Computed values

Formula & Case & Method & Remark & Result \\
\hline
amorphous SiO2 with 4.1 OH per nm² & band of the antisymmetric Si-O stretch of O bonded to two Si (one mode per cell) at the reacting site after the step O-H* + SiHCl3 → O-SiHCl2* + HCl, 1.5 nm² cell & PBEsol & not checked against measurements; one small patch, and a learned potential made the glass; the product may have lower forms; rough, from few k-points & absolute IR intensity A per cell (E ∥ surface, both directions summed) 320 km/mol \\
otherwise hydrogen-saturated 2×1 silicon (001) surface & band of the antisymmetric deformation of GeH3 bonded to Ge (2 modes per cell) at the reacting site after the step GeH4(g) → GeH3* + H* (at the two atoms of one dimer (bare Ge and bare Ge)), 2.4 nm² cell & rev-vdW-DF2 & not checked against measurements; the product may have lower forms & infrared intensity per cell for polarization perpendicular to the surface 3.2 km/mol \\